First-principles data

compound & space group & system & method & mean density of states in a window of roughly ±0.2 eV centred on E$_{F}$ [states/eV per atom] & energy relative to the unstrained structure [meV atom⁻¹] & average of the two in-plane principal stresses (tension taken as positive) [GPa] \\
\hline
HfTiCSi & No. 6 & +2% biaxial strain in the (100) plane & DFT-r2SCAN & 0.375 & 11.14 & 6.064 \\